Simulation summary

| formula | symmetry | case | experiment | theory | remark | result |
|---|---|---|---|---|---|---|
| tetragonal Al2Au2Ba | P4/nmm | under 0.5 GPa pressure | - | r2SCAN | - | reflectance R at λ = 589 nm 64.89 %; index of refraction at 589 nm 2.130; extinction coefficient k at 589 nm 3.804; index of refraction at 193 nm 1.147; extinction coefficient k at 193 nm 1.749 |
| NbZr2TiN2 | Amm2 | on the lattice of HfZr2TiN2 | - | r2SCAN | - | reflectance R at λ = 589 nm 49.71 %; index of refraction at 589 nm 3.325; extinction coefficient k at 589 nm 2.782; index of refraction at 193 nm 1.723; extinction coefficient k at 193 nm 2.142 |
| orthorhombic CaCu2O4Zn | Pmmm | - | - | rev-vdW-DF2 | - | reflectance R at λ = 589 nm 18.28 %; index of refraction at 589 nm 1.686; extinction coefficient k at 589 nm 1.019; index of refraction at 193 nm 1.448; extinction coefficient k at 193 nm 1.049 |
| orthorhombic AlBi2Ga | Fdd2 | - | - | r2SCAN | - | reflectance R at λ = 589 nm 43.67 %; index of refraction at 589 nm 3.474; extinction coefficient k at 589 nm 2.157; index of refraction at 193 nm 0.728; extinction coefficient k at 193 nm 2.073 |
| CdZnSi2O6 | P3m1 | - | - | mBJ | - | reflectance R at λ = 589 nm 8.840 %; index of refraction at 589 nm 1.846; extinction coefficient k at 589 nm 0.022; index of refraction at 193 nm 1.940; extinction coefficient k at 193 nm 0.362 |
| tetragonal Cu2FeMgN | P4/mmm | - | - | PBEsol | - | reflectance R at λ = 589 nm 43.88 %; index of refraction at 589 nm 2.406; extinction coefficient k at 589 nm 2.355; index of refraction at 193 nm 1.410; extinction coefficient k at 193 nm 1.722 |
| orthorhombic GeNiTa | Imm2 | - | - | PBEsol | - | reflectance R at λ = 589 nm 49.90 %; index of refraction at 589 nm 3.840; extinction coefficient k at 589 nm 2.690; index of refraction at 193 nm 2.107; extinction coefficient k at 193 nm 2.227 |
| V5Cr3 | P4/mmm | +1% uniaxial strain along [110] | - | PBEsol | - | reflectance R at λ = 589 nm 60.79 %; index of refraction at 589 nm 4.069; extinction coefficient k at 589 nm 3.977; index of refraction at 193 nm 0.673; extinction coefficient k at 193 nm 2.299 |
| Cd3HgS3Se | P4/mmm | - | - | SOGGA | - | reflectance R at λ = 589 nm 33.95 %; index of refraction at 589 nm 3.720; extinction coefficient k at 589 nm 0.501; index of refraction at 193 nm 1.230; extinction coefficient k at 193 nm 1.776 |
| orthorhombic CNNbZr | Pmma | ε_biax = -0.5% in the (001) plane | - | PBEsol | - | reflectance R at λ = 589 nm 39.24 %; index of refraction at 589 nm 2.375; extinction coefficient k at 589 nm 2.060; index of refraction at 193 nm 2.276; extinction coefficient k at 193 nm 2.327 |
| tetragonal O3W | P4/ncc | +1.5% axial strain along [001] at fixed cross-section | - | HSE06 | doubtful | reflectance R at λ = 589 nm 20.52 %; extinction coefficient k at 589 nm 0.001 |
| rhombohedral CuO3Y | R-3c | - | - | r2SCAN | doubtful: two programs disagree under PBEsol | reflectance R at λ = 589 nm 30.11 %; extinction coefficient k at 589 nm 1.541 |
| monoclinic AuHg2InS4 | Cm | - | - | r2SCAN | - | reflectance R at λ = 589 nm 24.07 %; index of refraction at 589 nm 2.811; extinction coefficient k at 589 nm 0.535; index of refraction at 193 nm 2.130; extinction coefficient k at 193 nm 1.395 |
| Cu6SiGe | Pmm2 | -3% uniaxial strain along [100] | - | PBEsol | - | reflectance R at λ = 589 nm 51.67 %; index of refraction at 589 nm 3.052; extinction coefficient k at 589 nm 2.974; index of refraction at 193 nm 1.401; extinction coefficient k at 193 nm 2.084 |
| FeCo4Sn5 | P4/mmm | on the lattice of FeCo4Ga5 | - | r2SCAN | - | reflectance R at λ = 589 nm 46.48 %; index of refraction at 589 nm 2.897; extinction coefficient k at 589 nm 2.543; index of refraction at 193 nm 3.094; extinction coefficient k at 193 nm 1.794 |
| NaIrF6 | R-3m | - | - | PBEsol | - | reflectance R at λ = 589 nm 11.82 %; index of refraction at 589 nm 2.048; extinction coefficient k at 589 nm 0.006; index of refraction at 193 nm 2.328; extinction coefficient k at 193 nm 0.541 |
| monoclinic AlBPSb | Pm | ε_biax = -1% in the (001) plane | - | r2SCAN | - | reflectance R at λ = 589 nm 33.44 %; index of refraction at 589 nm 3.725; extinction coefficient k at 589 nm 0.247; index of refraction at 193 nm 1.486; extinction coefficient k at 193 nm 2.865 |
| rhombohedral Ag3F7Zr | R3m | - | - | BEEF-vdW | - | reflectance R at λ = 589 nm 9.902 %; index of refraction at 589 nm 1.915; extinction coefficient k at 589 nm 0.070; index of refraction at 193 nm 1.878; extinction coefficient k at 193 nm 0.402 |
| TaCoNi2 | Amm2 | +3% biaxial strain in the (001) plane | - | TM | - | reflectance R at λ = 589 nm 61.58 %; index of refraction at 589 nm 4.778; extinction coefficient k at 589 nm 4.045; index of refraction at 193 nm 1.106; extinction coefficient k at 193 nm 2.399 |
| tetragonal CrO6Sn2 | P42/mnm | - | - | PBEsol | - | reflectance R at λ = 589 nm 19.68 %; index of refraction at 589 nm 2.487; extinction coefficient k at 589 nm 0.476; index of refraction at 193 nm 1.854; extinction coefficient k at 193 nm 1.311 |
| Ca2ZnCuO4 | Cmmm | - | - | r2SCAN | - | reflectance R at λ = 589 nm 27.43 %; index of refraction at 589 nm 2.102; extinction coefficient k at 589 nm 1.401; index of refraction at 193 nm 1.837; extinction coefficient k at 193 nm 0.746 |
| orthorhombic CMo2 | Pnma | - | - | r2SCAN | - | reflectance R at λ = 589 nm 54.24 %; index of refraction at 589 nm 3.534; extinction coefficient k at 589 nm 3.215; index of refraction at 193 nm 1.920; extinction coefficient k at 193 nm 2.451 |
| hexagonal OSr | P63/mmc | biaxially strained by +2% in the (11-20) plane, cell otherwise fixed | unstrained OSr (Fm-3m): refractive index = 1.87 (at 589.3 nm, 293 K) | HSE06+BSE | - | reflectance R at λ = 589 nm 12.65 %; index of refraction at 589 nm 2.104 |
| Hf2ZrVO8 | P-42m | - | - | r2SCAN | doubtful: two programs disagree under PBEsol | reflectance R at λ = 589 nm 18.02 %; index of refraction at 589 nm 2.475; extinction coefficient k at 193 nm 1.179 |
| tetragonal Al5CoCuPt | P4mm | - | - | r2SCAN | - | reflectance R at λ = 589 nm 67.31 %; index of refraction at 589 nm 2.611; extinction coefficient k at 589 nm 4.349; extinction coefficient k at 193 nm 2.006 |
| TaCu5 | P4/mmm | - | - | r2SCAN | - | reflectance R at λ = 589 nm 72.34 %; index of refraction at 589 nm 1.614; extinction coefficient k at 589 nm 4.062; extinction coefficient k at 193 nm 2.059 |
| tetragonal InIrRh6 | P4/mmm | -1.5% strain applied along the [001] axis | - | PBEsol | - | reflectance R at λ = 589 nm 77.01 %; index of refraction at 589 nm 2.411; extinction coefficient k at 589 nm 5.506; index of refraction at 193 nm 1.002; extinction coefficient k at 193 nm 1.883 |
| triclinic BiSbSn2Te5 | P1 | P1 configuration, 67% heteroatomic pairs | - | PBEsol | - | reflectance R at λ = 589 nm 68.19 %; index of refraction at 589 nm 3.305; extinction coefficient k at 589 nm 4.798; index of refraction at 193 nm 1.457; extinction coefficient k at 193 nm 1.873 |
| Cu3Sn | P63/mmc | +2.4% biaxial strain in the (11-20) plane, other dimensions held | - | PBEsol | - | reflectance R at λ = 589 nm 69.46 %; index of refraction at 589 nm 2.399; extinction coefficient k at 589 nm 4.458; index of refraction at 193 nm 1.012; extinction coefficient k at 193 nm 2.111 |
| monoclinic Pt2Si4Zr3 | C2/m | biaxially strained by +1.5% in the (010) plane, cell otherwise fixed | - | PBEsol | - | reflectance R at λ = 589 nm 53.22 %; index of refraction at 589 nm 3.376; extinction coefficient k at 589 nm 3.117; index of refraction at 193 nm 1.949; extinction coefficient k at 193 nm 2.517 |
| hexagonal Cd2N4NbW | P-6m2 | under 5 GPa pressure | - | r2SCAN | - | reflectance R at λ = 589 nm 33.75 %; index of refraction at 589 nm 3.487; extinction coefficient k at 589 nm 0.958; index of refraction at 193 nm 2.826; extinction coefficient k at 193 nm 2.325 |
| hexagonal HfPTi | P-62m | - | - | rMS-RPBEl | - | reflectance R at λ = 589 nm 62.31 %; index of refraction at 589 nm 2.950; extinction coefficient k at 589 nm 3.963; index of refraction at 193 nm 2.210; extinction coefficient k at 193 nm 2.286 |